Computed values

| compound | symmetry | system | experiment | theory | remark | result |
|---|---|---|---|---|---|---|
| orthorhombic HfFe | Cmcm, No. 63 | - | - | r²SCAN with spin-orbit coupling in second variation | - | r2SCAN m<sub>orb</sub> at the site with the largest local moment 0.054 μ_B |
| BePtSe3 | Cmcm | - | - | r²SCAN+rVV10 | - | ρ<sub>calc</sub> 6.80 g/cm3; formation energy with respect to competing phases 242 meV/atom; E<sub>coh</sub> 4.02 eV atom⁻¹; density of states at the Fermi energy 0.14 per eV per atom |
| monoclinic PbBi<sub>2</sub>MgO<sub>8</sub> | P2, No. 3 | - | - | r²SCAN | - | ρ<sub>calc</sub> 8.37 g/cm3; formation energy with respect to competing phases 41 meV/atom; E<sub>coh</sub> 3.91 eV atom⁻¹ |
| AlScSe5Zn2 | R3m | (0001) surface plane | - | r²SCAN+rVV10 | may be polar | γ<sub>surf</sub> 0.41 J/m^2 |
| rhombohedral Lu<sub>2</sub>Co<sub>15</sub>Ru<sub>2</sub> | R-3m, No. 166 | - | - | r²SCAN | - | formation energy per atom -0.07 eV atom⁻¹ |
| monoclinic FeAl<sub>2</sub>Ge | P2<sub>1</sub>/c, No. 14 | - | - | r²SCAN | - | magnetization M 0.00 μ_B/atom |
| monoclinic Pd<sub>2</sub>HfTaSe<sub>6</sub> | C2/m, No. 12 | - | - | r²SCAN+rVV10 | - | calculated energy gap 0.00 eV |
| orthorhombic NiFeHfO<sub>5</sub> | Pca2<sub>1</sub>, No. 29 | - | - | r²SCAN+U | - | calculated direct band gap 0.75 eV |
| SiCO4 | P2/c | - | - | r²SCAN+rVV10 | - | atomic volume 13.9 Å³/atom |
| triclinic BaGa<sub>3</sub>SbO<sub>5</sub> | P1, No. 1 | - | - | r²SCAN | - | atomic volume 16.6 Å³/atom |
| Mg3Pd5Ti3O19 | P-1 | - | - | r²SCAN+U | - | ρ<sub>calc</sub> 5.22 g/cm3; formation energy with respect to competing phases 30 meV/atom |
| Mn3RhSi | P213 | - | - | r²SCAN | - | ρ<sub>calc</sub> 7.11 g/cm3; formation energy with respect to competing phases 5 meV/atom; E<sub>coh</sub> 4.41 eV atom⁻¹; density of states at the Fermi energy 0.46 per eV per atom |
| YNb2O6 | Pnma | - | - | r²SCAN | the magnetic order is undecided | maximum local magnetic moment 0.23 μ_B; magnetization 0.11 T; energy of the lowest non-ferromagnetic order relative to the ferromagnetic state 1 meV per magnetic atom |
| monoclinic NbMnAuSnSi | P2<sub>1</sub>/m, No. 11 | - | - | r²SCAN | - | maximum local magnetic moment 3.46 μ_B; magnetization 0.00 T; modulus of the electron spin polarization P(E<sub>F</sub>) 0.00 %; energy of the lowest non-ferromagnetic order relative to the ferromagnetic state -30 meV per magnetic atom |
| Al2NbO5 | P21/c | - | - | r²SCAN | - | magnetization M 0.00 μ_B/atom |
| NiMnTi2O6 | R3 | - | - | r²SCAN+U | - | calculated energy gap 2.45 eV |
| tetragonal Zr<sub>4</sub>Ru (121) surface | I4/m, No. 87 | - | - | r²SCAN | - | vacuum work function 4.01 eV |
| Fe9F31 | Amm2 | - | - | r²SCAN+U | - | calculated direct band gap 3.77 eV |
| monoclinic RbVP<sub>2</sub>O<sub>7</sub> | P2<sub>1</sub>/c, No. 14 | - | - | r²SCAN+U | - | bulk elastic modulus 61 GPa |
| hexagonal BeWN<sub>2</sub> (10-10) surface | P6<sub>3</sub>mc, No. 186 | - | - | r²SCAN | - | vacuum work function 4.14 eV |
| monoclinic Cr<sub>2</sub>(OH)<sub>3</sub>Cl<sub>3</sub> | Cm, No. 8 | - | - | r²SCAN+U | - | E(lowest non-altermagnetic order) − E(lowest altermagnetic order) -6.9 meV per magnetic atom |
| tetragonal GaGeF<sub>7</sub> | P4<sub>2</sub>/mmc, No. 131 | - | - | r²SCAN+rVV10 | - | magnetization M 0.00 μ_B/atom |
| tetragonal FeN | P4<sub>2</sub>/mmc, No. 131 | - | - | r²SCAN | - | ρ<sub>calc</sub> 5.37 g/cm3; E<sub>coh</sub> 4.75 eV atom⁻¹ |
| monoclinic Fe<sub>3</sub>O<sub>4</sub> | P2<sub>1</sub>/m, No. 11 | - | - | r²SCAN+U | - | formation energy with respect to competing phases 35 meV/atom |
| monoclinic TiMoPt<sub>2</sub> | P2<sub>1</sub>/m, No. 11 | - | - | r²SCAN | - | ρ<sub>calc</sub> 14.38 g/cm3; formation energy with respect to competing phases 34 meV/atom; E<sub>coh</sub> 6.13 eV atom⁻¹; density of states at the Fermi energy 0.45 per eV per atom |
| MgAl2(AsO4)2(OH)2·8H2O | P-1 | - | - | r²SCAN | - | formation energy per atom -1.50 eV atom⁻¹ |
| monoclinic BaSnMoO<sub>6</sub> | C2/m, No. 12 | - | - | r²SCAN | - | atomic volume 20.0 Å³/atom |
| orthorhombic Y<sub>12</sub>MnCo<sub>4</sub>Pb | Immm, No. 71 | - | - | r²SCAN | - | magnetization M 0.00 μ_B/atom |
| CuVO2 | C2/m | - | - | r²SCAN+U | - | formation energy per atom -1.81 eV atom⁻¹ |
| triclinic Na<sub>2</sub>AgCr<sub>2</sub>O<sub>8</sub> | P-1, No. 2 | - | - | HSE06 | - | calculated energy gap 1.87 eV |
| BiMoSbSe5 | P1 | - | - | r²SCAN+rVV10 | - | calculated energy gap 0.59 eV |
| hexagonal Li<sub>2</sub>O | P6<sub>3</sub>/mmc, No. 194 | - | Li2O (Fm-3m): density = 2.01 g/cm³ (288 to 293 K), cohesive energy = 279.5 kcal/mol (atomization energy per formula unit) | r²SCAN | - | ρ<sub>calc</sub> 2.17 g/cm3; formation energy with respect to competing phases 192 meV/atom; E<sub>coh</sub> 3.79 eV atom⁻¹ |